Simulation summary

[DFT-PBEsol] cubic calcium (Im-3m), relaxed using the r2SCAN functional (remark: the lattice has imaginary phonons at 295 K in one or more functionals): mean Fermi velocity = 3.89 ×10⁵ m/s
[DFT-PBEsol] monoclinic P21/c phase of Hf0.25Zr0.75O2 with 4.69% uncompensated vacancies on the O sublattice, stress-free, Zr24Hf8O61 SQS supercell, one configuration (remark: not checked against measurements): energy relative to the polar Pca21 phase = -42.9 meV per formula unit
[HSE06//r2SCAN+rVV10] amorphous Al2O3 with 9.9 HF nm⁻² adsorbed on the clean surface, removal of one surface atom as AlF3(g), simulation cell with a 1.11 nm² cross-section parallel to the surface (remark: not checked against measurements; a rebuilt layer, which a real surface needn't reach; an upper bound; one patch of a glass that a learned potential made; the slab may be too thin): removal energy (at the easiest site found, with any ligands taken from the surface) = 3.82 eV
[ωB97M-V/SMD//B3LYP-D4 with 12 explicit outer waters plus a DLPNO-CCSD(T) correction found without them] aqueous complex formation ([Zn(H2O)6]^2+ + SO4^2- = [Zn(SO4)(H2O)5] + H2O), ligand, in any protonation state: sulfate (remark: the same calculation in ωB97M-V/SMD missed its lab check; the method's mean absolute error on like measurements is 2.3 log units): log10 of the binding constant at 25 °C = 4.2
[PBEsol on HSE06 geometries] alpha-quartz silicon dioxide, P–F defect pair (P(Si)–F(O)), charge +1, spin 1/2, about C1 symmetry, nucleus: O with 2 Si at 1.62 Å, 2.77 Å from the atom with the most spin (remark: this charge is never the stable one): isotropic ¹⁷O hyperfine coupling a = -58.9 MHz, axial ¹⁷O hyperfine coupling b (A∥ = a + 2b) = -11.9 MHz, quadrupole coupling eQVzz/h of ¹⁷O = -4.81 MHz, net spin on the atom (in its Voronoi cell) = 0.092 electrons
[hybrid DFT (HSE06)] V_O near the a-Al2O3/a-InGaZnO4 interface, with the Fermi level at the a-InGaZnO4 VBM and O2 molecules as reference state, 5.1 Å into a-InGaZnO4 from interface 1, bonds to 2 gallium and 2 zinc (remark: one site in one model; includes a wider rearrangement of the stack; not converged with the cell's size; a lower structure may be missing; not checked against measurements): formation energy (charge +2) = -2.42 eV
[HSE06 on r2SCAN geometries] amorphous In-Zn oxide (In:Zn = 1:3), O atom (neighbours In at 2.13 Å (which has 6 O), In at 2.15 Å (6 O), In at 2.16 Å (6 O), Zn at 2.28 Å (3 O); 3.62 Å from the defect) at an O vacancy (charge 0; the missing O was bonded to 1 In and 3 Zn; nearest metals Zn at 1.7 Å, Zn at 1.9 Å, In at 2.2 Å, Zn at 2.4 Å and Zn at 3.1 Å) (remark: such values missed their lab check; a learned potential made the glass; it may ionize in a larger cell): quadrupole coupling C_Q of ¹⁷O = 3.71 MHz, field-gradient asymmetry η = 0.41
[rev-vdW-DF2] bare Cu(111) surface, ordered monolayer of the thiol C12H23F3S (R-SH → RS* + ½ H2, R = 12,12,12-trifluorododecyl), Γ = 3.64 molecules nm⁻², 1/cell (remark: not checked against measurements): work function of the uncoated surface = 5.07 eV
[DFT (r2SCAN)] hexagonal tantalum mononitride (P-6m2), isostructural with WC, held at 4 GPa isostatic pressure: lattice constant a = 2.925 Å, lattice constant c = 2.876 Å
[rev-vdW-DF2] clean TiN(100) with adsorbed AsH3, coverage 0.86 × 10¹⁴ cm⁻², molecular state (remark: the program warned about an electronic state): shortest bond from adsorbate As to surface Ti = 2.77 Å
[r2SCAN+rVV10] RuO4 on 1 ML H-capped Si(111) (one H atop each top Si), coverage 0.87 per nm², reacted: split into Ru (on Si), 2 × OH (with H from the surface, on Si) and 2 × O (on Si), 4 Ru-O bonds opened (remark: not checked against measurements; other products may be lower): reactive adsorption energy from the gas (negative if exothermic) = -5.27 eV
[transition-state theory on r2SCAN+rVV10] bare Ru(0001), tricarbonyl(1,3-cyclohexadiene)ruthenium adsorbed on a full inhibitor layer of trimethoxy(propyl)silane (bound by Si(nPr)(OMe)3 → SiC6H15O3* + ½ H2; 1.9 per nm²), 1.57 nm² cell (remark: not checked against measurements; it binds more strongly between the inhibitors; with estimated vibrations): Arrhenius activation energy of molecular desorption (250 °C) = 0.59 eV, log10 of the prefactor of molecular desorption in s⁻¹ (250 °C) = 18.1, log10 of the rate constant of molecular desorption in s⁻¹ (150 °C) = 11.0, log10 of the rate constant of molecular desorption in s⁻¹ (250 °C) = 12.3
[detailed balance with unit sticking on r2SCAN+rVV10//rev-vdW-DF2] MoOCl4 adsorbed on Si-terminated hexagonal MoSi2(10-11) (remark: the same calculation in rev-vdW-DF2 missed its lab check on binding energies): log10 of the desorption rate constant in s⁻¹ (200 °C) = -21.8, log10 of the desorption rate constant in s⁻¹ (300 °C) = -14.8, log10 of the desorption rate constant in s⁻¹ (400 °C) = -10.0
[ωB97M-V/SMD//B3LYP-D4 with 12 explicit outer waters] [AlCl2(OH)(H2O)3] (solvent: water), octahedral, S = 0: total intrinsic atomic orbital charge on the outer waters = 0.13 e
[a collision-limit estimate on ωB97M-V//PBE0-D3(BJ)] gas-phase reaction Se(OSiMe3)2 → Se(OSiMe3) + OSiMe3 (remark: not checked against measurements): log10 of an upper bound on the high-pressure rate constant in s⁻¹ (200 °C) = -12.2, log10 of an upper bound on the high-pressure rate constant in s⁻¹ (300 °C) = -6.5, log10 of an upper bound on the high-pressure rate constant in s⁻¹ (400 °C) = -2.5
[LAK on r2SCAN geometries] a-In2O3, In atom (neighbours O at 2.11, 2.21, 2.22, 2.23, 2.45 and 2.51 Å; H at 1.92 Å; nearest metal In at 3.33 Å; 1.92 Å from the defect) at an O vacancy holding one H (charge -1; as H on metal; the missing O was bonded to 3 In; nearest metals In at 1.8 Å, In at 1.9 Å, In at 2.2 Å, In at 3.5 Å and In at 3.5 Å) (remark: such values missed their lab check, which had only other elements; a learned potential made the glass; it may ionize in a larger cell; metals trap two of the electrons, and in HSE06 such forms are almost never as stable as charge +1): quadrupole coupling C_Q of ¹¹⁵In = 211 MHz, field-gradient asymmetry η = 0.47
[HSE06//r2SCAN+rVV10] initially bare m-HfO2(-111) after substitution of 0.8 O/nm² by 2 Cl per O removed, simulation cell with a 1.31 nm² cross-section parallel to the surface: shift of the vacuum level from the unmodified surface (against the potential deep in the slab) = 0.34 eV
[CCSD(T)//ωB97X-D3(BJ)] gas-phase electron-impact dissociative ionization VH4 + e⁻ → H⁺ + VH3 + 2e⁻ (remark: not checked against measurements): thermochemical threshold energy at 0 K = 15.40 eV
[B2GP-PLYP-D3(BJ)//ωB97X-D3(BJ)] the gas-phase dissociative ionization e⁻ + GaMeI2 → GaMeI + I⁺ + 2 e⁻ (remark: not checked against measurements): thermochemical threshold energy at 0 K = 13.39 eV
[a collision-limit estimate on ωB97M(2)//PBE0-D3(BJ)] gas-phase reaction CoCp(CO)(thf) → CoCp(CO) + THF, thf: tetrahydrofuran (remark: not checked against measurements; a ground state's spin is unsure; at the collision or kT/h limit): log10 of an upper bound on the high-pressure rate constant in s⁻¹ (200 °C) = 13.0
[scalar-relativistic MP2] free pair of neutral beryllium and chromium atoms, lowest electronic state found, classical scattering, repulsive part of the potential, vs. center-of-mass energy (remark: not checked against measurements): momentum-transfer cross section (at 100 eV) = 1.69 Å², momentum-transfer cross section (at 300 eV) = 0.892 Å², momentum-transfer cross section (at 1000 eV) = 0.364 Å², momentum-transfer cross section (at 3000 eV) = 0.141 Å²
[PBE0-D3(BJ)//ωB97X-D3(BJ)] the gas-phase reaction CoCp2 + SiH(NH2)3 → CoHCp + Si(NH2)3(cyclo[CHCHCHCHCH]), second reactant: a molecular model of a hydride on nitride; surface modeled: silicon nitride (remark: not checked against measurements; the saddle lies below the separated products; another of the model's groups binds in the highest saddle, which may lie too low): activation enthalpy at 298 K (from separated reactants, doublet path) = 103.7 kJ/mol
[DFT-PBEsol] layered hexagonal AlN alloyed with Yb (4.17% of the cation sublattice), flat layers imposed, stress-free, Al46Yb2N48 SQS supercell, one configuration (remark: not checked against measurements): lattice constant a = 3.328 Å, lattice constant c = 4.183 Å
[ωB97M-V/SMD//B3LYP-D4 with no outer waters] [Bi(C5H7O2)(H2O)6]²⁺(aq), square antiprismatic, singlet, ligand bound by 2 carbonyl O; ligand, in any protonation state: acetylacetonate: HOMO energy = -9.154 eV, LUMO energy (may be a diffuse state) = 0.431 eV, continuum solvation energy = -808.8 kJ/mol, dipole moment (about the center of mass) = 5.81 D
[a collision-limit estimate on CCSD(T)//PBE0-D3(BJ)] gas-phase reaction GeH3(OiPr) → GeH2(OiPr) + H (remark: not checked against measurements): log10 of an upper bound on the high-pressure rate constant in s⁻¹ (200 °C) = -21.8, log10 of an upper bound on the high-pressure rate constant in s⁻¹ (300 °C) = -15.1, log10 of an upper bound on the high-pressure rate constant in s⁻¹ (400 °C) = -10.3
[optB88-vdW//r2SCAN+rVV10] clean Mo(110) surface, reaction [C4H9S]* + GaMe3 → Me* + [C4H9S]GaMe2 (GaMe3 = trimethylgallium) at a full inhibitor layer of butanethiol (bound by BuSH → C4H9S* + ½ H2; 5.9 per nm²), cell footprint 1.54 nm² (remark: not checked against measurements; other bonds change too): reaction energy (from the separated reactants to the adsorbed products) = 2.13 eV, reaction energy (from the separated reactants to the separated products) = 2.96 eV
[scalar-relativistic r2SCAN] an isolated pair of neutral Kr and Mo atoms, lowest electronic state found: energy of the next electron configuration found above the lowest (0.5 Å apart) = 0.37 eV, energy of the next electron configuration found above the lowest (0.6 Å apart) = 0.85 eV, energy of the next electron configuration found above the lowest (0.7 Å apart) = 0.83 eV, energy of the next electron configuration found above the lowest (0.8 Å apart) = 0.29 eV, energy of the next electron configuration found above the lowest (0.9 Å apart) = 0.21 eV, energy of the next electron configuration found above the lowest (1 Å apart) = 0.68 eV
[ωB97M-V//PBE0-D3(BJ)] gas-phase reaction Ag(OtBu) → Ag + OtBu (remark: not checked against measurements): bond dissociation enthalpy at 298 K = 195.4 kJ/mol, Gibbs energy of reaction at 298 K and 1 bar = 159 kJ/mol, Gibbs energy of reaction at 500 K and 1 bar = 132 kJ/mol, Gibbs energy of reaction at 700 K and 1 bar = 106 kJ/mol
[ωB97X-D3(BJ)] ligand exchange between WF6 and SiH3N(CH3)2 to give W(N(CH3)2)F5 and SiH3F in the gas phase: W-F distance (reacting bond in the first reactant) = 1.84 Å, W-F Mayer bond order (reacting bond in the first reactant) = 1.09, Hirshfeld charge on the W in the first reactant = 0.99 e, Si-N distance (reacting bond in the second reactant) = 1.72 Å, Si-N Mayer bond order (reacting bond in the second reactant) = 1.11, Hirshfeld charge on the Si in the second reactant = 0.34 e
[TASK on r2SCAN+rVV10 geometries] a shorted capacitor of wurtzite AlN (0001) between Ti(0001) electrodes, 8 cation planes thick, hcp Ti strained to fit the film, single domain (remark: not checked against measurements; the electrode is strained by up to 5.9%; an interface reacted): out-of-plane electric field in the film (negative if it opposes the polarization) = 7.4 MV/cm
[LAK on r2SCAN geometries] amorphous In-Ga-Zn-O (In:Ga:Zn = 1:1:4), O atom (neighbours Ga at 1.87 Å (which has 3 O), Zn at 2.02 Å (4 O), Zn at 2.03 Å (4 O), In at 2.16 Å (5 O); 2.84 Å from the defect) at an O vacancy holding one H (charge 0; as H on metal; the missing O was bonded to 1 Ga and 2 Zn; nearest metals Ga at 1.8 Å, Zn at 1.9 Å, Zn at 2.1 Å, Zn at 3.2 Å and Zn at 3.2 Å) (remark: not checked against measurements; a learned potential made the glass; this form is never the stable one in HSE06): isotropic ¹⁷O hyperfine coupling = -41.1 MHz, principal ¹⁷O hyperfine value (smallest in size) = -32.9 MHz, principal ¹⁷O hyperfine value (middle in size) = -33.0 MHz, principal ¹⁷O hyperfine value (largest in size) = -57.3 MHz
[transition-state theory on CCSD(T)//PBE0-D3(BJ) with Lindemann falloff] gas-phase reaction Al(dmap)Cl2 → Al(CH3N(CH2)CH3)Cl2 + CH3CHO, dmap: 1-dimethylamino-2-propoxide (remark: the same calculation in ωB97M-V missed its lab check on main-group rates; the saddle lies below the separated products): log10 of the rate constant in s⁻¹ (300 °C, in 100 Pa of N2) = -10.6